Calculated properties

Task: estimate the PBEsol result for a tin dopant on an arsenic site in ZnCa$_2$NAs (P4/mmm) (1 out of 6).
Answer: DOS near E$_F$ (about ±0.4 eV) 0.129 states/eV per atom

Q: What does DD-RSH-CAM give for a tellurium dopant on a selenium site (site 5 of 5) in Sn$_4$Ge$_4$SSe$_7$ (Pm) (1 out of 14)?
A: The calculated maximum bandgap in the neighbourhood of the Fermi energy is 0.968 eV and the calculated gap between the highest occupied and lowest unoccupied levels is 0.968 eV.